Simulation summary

According to r2SCAN shifted to the HSE06 gap, CdSe2O5 (C2/c) has an optical absorption edge at 1 μm⁻¹ (direct transitions only) of 4.80 eV, a theoretical absorption edge offset above Eg of 0.23 eV, an optical absorption edge at 10 μm⁻¹ (direct transitions only) of 4.86 eV, a direct absorption coefficient at 589 nm of 0.00 per μm and a photovoltaic efficiency limit of a 0.5 μm film from direct optical transitions of 0.0 %.

According to r2SCAN+rVV10 shifted to the HSE06 gap, C10H17NO (P-1) has an optical absorption edge at 1 μm⁻¹ (direct transitions only) of 4.36 eV, a theoretical absorption edge offset above Eg of 0.03 eV, an optical absorption edge at 10 μm⁻¹ (direct transitions only) of 4.36 eV, a direct absorption coefficient at 589 nm of 0.00 per μm and a photovoltaic efficiency limit of a 0.5 μm film from direct optical transitions of 0.0 %.

At the r2SCAN+U shifted to the HSE06 gap level, RaFe2(PO4)2 (P-1) shows an optical absorption edge at 1 μm⁻¹ (direct transitions only) of 3.38 eV, a theoretical absorption edge offset above Eg of 0.04 eV, an optical absorption edge at 10 μm⁻¹ (direct transitions only) of 6.00 eV, a direct absorption coefficient at 589 nm of 0.00 per μm and a photovoltaic efficiency limit of a 0.5 μm film from direct optical transitions of 1.4 %.

According to r2SCAN shifted to the HSE06 gap, NASICON-type CsHf2P3O12 has an optical absorption edge at 1 μm⁻¹ (direct transitions only) of 7.27 eV, a theoretical absorption edge offset above Eg of 0.16 eV, an optical absorption edge at 10 μm⁻¹ (direct transitions only) of 7.36 eV, a direct absorption coefficient at 589 nm of 0.00 per μm and a photovoltaic efficiency limit of a 0.5 μm film from direct optical transitions of 0.0 %.

At the r2SCAN shifted to the HSE06 gap level, Ba2CuP2O8 (C2/m) shows an optical absorption edge at 1 μm⁻¹ (direct transitions only) of 4.21 eV, a theoretical absorption edge offset above Eg of 0.05 eV, an optical absorption edge at 10 μm⁻¹ (direct transitions only) of 4.21 eV, a direct absorption coefficient at 589 nm of 0.00 per μm and a photovoltaic efficiency limit of a 0.5 μm film from direct optical transitions of 0.0 %.

According to r2SCAN shifted to the HSE06 gap, TaHfScO6 (P42nm) has an optical absorption edge at 1 μm⁻¹ (direct transitions only) of 5.68 eV, a theoretical absorption edge offset above Eg of 0.57 eV, an optical absorption edge at 10 μm⁻¹ (direct transitions only) of 5.73 eV, a direct absorption coefficient at 589 nm of 0.00 per μm and a photovoltaic efficiency limit of a 0.5 μm film from direct optical transitions of 0.0 %.

At the r2SCAN+rVV10 shifted to the HSE06 gap level, C16H36Ag2N4O5 (C2) shows an optical absorption edge at 1 μm⁻¹ (direct transitions only) of 5.65 eV, a theoretical absorption edge offset above Eg of 0.27 eV, an optical absorption edge at 10 μm⁻¹ (direct transitions only) of 6.51 eV, a direct absorption coefficient at 589 nm of 0.00 per μm and a photovoltaic efficiency limit of a 0.5 μm film from direct optical transitions of 0.0 %.

At the r2SCAN shifted to the HSE06 gap level, ZnSr3Ge2O8 (P-3m1) shows an optical absorption edge at 1 μm⁻¹ (direct transitions only) of 5.37 eV, a theoretical absorption edge offset above Eg of 0.22 eV, an optical absorption edge at 10 μm⁻¹ (direct transitions only) of 6.08 eV, a direct absorption coefficient at 589 nm of 0.00 per μm and a photovoltaic efficiency limit of a 0.5 μm film from direct optical transitions of 0.0 %.

At the r2SCAN+rVV10 shifted to the HSE06 gap level, AcLa2Na3Se6 (C2/m) shows an optical absorption edge at 1 μm⁻¹ (direct transitions only) of 3.41 eV, a theoretical absorption edge offset above Eg of 0.52 eV, an optical absorption edge at 10 μm⁻¹ (direct transitions only) of 3.49 eV, a direct absorption coefficient at 589 nm of 0.00 per μm and a photovoltaic efficiency limit of a 0.5 μm film from direct optical transitions of 1.4 %.

According to r2SCAN+rVV10 shifted to the HSE06 gap, Cs4Rb3AgCl8 (C2/m) has an optical absorption edge at 1 μm⁻¹ (direct transitions only) of 5.79 eV, a theoretical absorption edge offset above Eg of 1.12 eV, an optical absorption edge at 10 μm⁻¹ (direct transitions only) of 6.39 eV, a direct absorption coefficient at 589 nm of 0.00 per μm and a photovoltaic efficiency limit of a 0.5 μm film from direct optical transitions of 0.0 %.

According to r2SCAN+U shifted to the HSE06 gap, MgGe4V2O12 (P1) has an optical absorption edge at 1 μm⁻¹ (direct transitions only) of 3.32 eV, a theoretical absorption edge offset above Eg of 0.08 eV, an optical absorption edge at 10 μm⁻¹ (direct transitions only) of 5.60 eV, a direct absorption coefficient at 589 nm of 0.00 per μm and a photovoltaic efficiency limit of a 0.5 μm film from direct optical transitions of 1.3 %.

According to r2SCAN shifted to the HSE06 gap, ZnBi2F8 (C2/m) has an optical absorption edge at 1 μm⁻¹ (direct transitions only) of 6.31 eV, a theoretical absorption edge offset above Eg of 0.25 eV, an optical absorption edge at 10 μm⁻¹ (direct transitions only) of 6.63 eV, a direct absorption coefficient at 589 nm of 0.00 per μm and a photovoltaic efficiency limit of a 0.5 μm film from direct optical transitions of 0.0 %.